Computed values

Calculations on Zn2Cd3S3Se2 (R3m, No. 160) with LDA yield a volume of 23.4 Å³/atom. Calculations on La2Zr2O7 pyrochlore with HSE06 yield a lattice constant a of 10.78 Å, a density of 6.064 g/cm³ and a mean distance to the nearest neighbour of 2.163 Å. In experiments on La2Zr2O7 (Fd-3m), a = 10.868 Å (pyrochlore, powder, XRD Rietveld refinement) and the density is 6 g/cm³ (pyrochlore, theoretical density from XRD lattice parameter, X-ray diffraction). With LDA, we obtain for GeSiCSn (Cc) (remark: without LO-TO splitting) a highest zone-center phonon frequency of 750 cm-1. With r2SCAN, we obtain for Rh3Ir (Pm-3m, No. 221) a lowest optical phonon at the zone centre (negative if imaginary) of 157.2 cm⁻¹. Calculations on HfZrSe3Te (P3m1, No. 156) with MS0 yield a density of states within about 0.2 eV of the Fermi level of 0.164 states/eV per atom. Calculations on TiMoNiAu (P4mm, No. 99) with HSE06 yield a calculated band gap of 0.00 eV. Calculations on HfZrSi (P63/mmc, No. 194) with HSE06 yield a volume of 18.5 Å³/atom. With PBEsol, we obtain for Li2MgHgBi2 (P-4m2) a bulk modulus of 35 GPa.